DFT results

crystal, symmetry, case, method, remark, result
PbBiAsSe₅, "P-1, No. 2", -, DFT (PBEsol), -, polycrystalline shear modulus in the Voigt-Reuss-Hill approximation 14.36 GPa; Young's modulus (Voigt–Reuss–Hill average) 36.90 GPa; ν (Hill average) 0.285; longitudinal wave speed cL in a polycrystal 2.633 km s⁻¹; shear sound speed (polycrystalline) 1.445 km s⁻¹
Ni-Fe-Co compound Ni₃Fe₂Co₂, "Imm2, No. 44", -, MEAM (force field), -, polycrystalline shear modulus in the Voigt-Reuss-Hill approximation 54.94 GPa; Young's modulus (Voigt–Reuss–Hill average) 150.5 GPa; ν (Hill average) 0.370; longitudinal wave speed cL in a polycrystal 5.588 km s⁻¹; shear sound speed (polycrystalline) 2.539 km s⁻¹; Debye temperature ΘD from the average sound velocity 379.9 K
Sc-Pt-Al compound Sc₂Pt₂Al, "Immm, No. 71", lattice fixed to that of Sc₂Co₂Al, PET-OMat-S (machine-learned potential), -, polycrystalline shear modulus in the Voigt-Reuss-Hill approximation 62.74 GPa; Young's modulus (Voigt–Reuss–Hill average) 173.2 GPa; ν (Hill average) 0.380; longitudinal wave speed cL in a polycrystal 5.550 km s⁻¹; shear sound speed (polycrystalline) 2.439 km s⁻¹; Debye temperature ΘD from the average sound velocity 325.6 K
antiperovskite Lu₃AlC, "Pm-3m, No. 221", -, PET-OMat-S (machine-learned potential), -, polycrystalline shear modulus in the Voigt-Reuss-Hill approximation 73.90 GPa; Young's modulus (Voigt–Reuss–Hill average) 172.6 GPa; elastic tensor component C11 195.9 GPa; elastic tensor component C12 31.98 GPa; elastic tensor component C44 68.98 GPa; ν (Hill average) 0.168
Al7NP3As3, R3m, -, SevenNet-0 (machine-learned potential), -, polycrystalline shear modulus in the Voigt-Reuss-Hill approximation 19.31 GPa; Young's modulus (Voigt–Reuss–Hill average) 53.73 GPa; elastic tensor component C11 97.35 GPa; elastic tensor component C12 78.81 GPa; elastic tensor component C13 59.06 GPa; elastic tensor component C33 159.5 GPa
AgAuCu3In, P-3m1, P-3m1 order with 100% unlike pairs, PET-OMat-S (machine-learned potential), -, polycrystalline shear modulus in the Voigt-Reuss-Hill approximation 19.13 GPa; Young's modulus (Voigt–Reuss–Hill average) 54.28 GPa; maximum zone-centre vibrational frequency of the computational cell 174.4 1/cm; configurational energy (P3m1 ordering taken as zero) 0.888 meV per atom; ν (Hill average) 0.419; longitudinal wave speed cL in a polycrystal 3.533 km s⁻¹
Zr2Cu3AgGe4, C222, -, PET-OMAD-S (machine-learned potential), -, polycrystalline shear modulus in the Voigt-Reuss-Hill approximation 33.66 GPa; Young's modulus (Voigt–Reuss–Hill average) 92.54 GPa; ν (Hill average) 0.375; longitudinal wave speed cL in a polycrystal 4.551 km s⁻¹; shear sound speed (polycrystalline) 2.037 km s⁻¹; Debye temperature ΘD from the average sound velocity 272.7 K
Na₂ZrF₆ (sodium hexafluorozirconate), "P-31m, No. 162", -, DFT (PBEsol), -, polycrystalline shear modulus in the Voigt-Reuss-Hill approximation 23.08 GPa; Young's modulus (Voigt–Reuss–Hill average) 59.00 GPa; elastic tensor component C11 65.94 GPa; elastic tensor component C12 26.51 GPa; elastic tensor component C13 36.73 GPa
Zr2TiPd2Ni2As4, Pm, -, PET-OMat-S+D3(BJ) (machine-learned potential), -, polycrystalline shear modulus in the Voigt-Reuss-Hill approximation 62.66 GPa; Young's modulus (Voigt–Reuss–Hill average) 163.9 GPa; ν (Hill average) 0.308; longitudinal wave speed cL in a polycrystal 5.311 km s⁻¹; shear sound speed (polycrystalline) 2.797 km s⁻¹; Debye temperature ΘD from the average sound velocity 367.9 K
SrTaSbO₆, "P312, No. 149", -, MACE-MPA-0 (machine-learned potential), -, polycrystalline shear modulus in the Voigt-Reuss-Hill approximation 41.18 GPa; Young's modulus (Voigt–Reuss–Hill average) 105.8 GPa; elastic tensor component C11 206.6 GPa; elastic tensor component C12 92.54 GPa; elastic tensor component C13 38.99 GPa; elastic tensor component C33 83.39 GPa
MgIrRuFeC, "Pmmm, No. 47", -, MACE-MPA-0 (machine-learned potential), not the ground state, polycrystalline shear modulus in the Voigt-Reuss-Hill approximation 99.81 GPa; Young's modulus (Voigt–Reuss–Hill average) 255.5 GPa; ν (Hill average) 0.280; longitudinal wave speed cL in a polycrystal 5.687 km s⁻¹; shear sound speed (polycrystalline) 3.144 km s⁻¹; Debye temperature ΘD from the average sound velocity 447.3 K
rubidium nickel hydride (Rb₃NiH₆), "Fm-3m, No. 225", -, PET-OMat-S (machine-learned potential), -, polycrystalline shear modulus in the Voigt-Reuss-Hill approximation 12.69 GPa; Young's modulus (Voigt–Reuss–Hill average) 30.93 GPa; elastic tensor component C11 38.98 GPa; elastic tensor component C12 8.01 GPa; elastic tensor component C44 11.11 GPa; ν (Hill average) 0.219